Computed values

Task: estimate the DD-PBE0 on HSE06 geometries result for arsenic substituting for oxygen (As_O) in bixbyite indium sesquioxide in Ia-3, No. 206 (charge +2, spin 1/2, about C1 symmetry, nucleus: In with 6 O at 2.10 to 2.24 Å, 3.27 Å from the atom with the most spin) (remark: this charge is never the stable one; the isotropic part lacks core polarization).
Answer: isotropic part of the ¹¹⁵In hyperfine interaction 20.7 MHz and anisotropic ¹¹⁵In hyperfine interaction constant b (A∥ = a + 2b) 2.00 MHz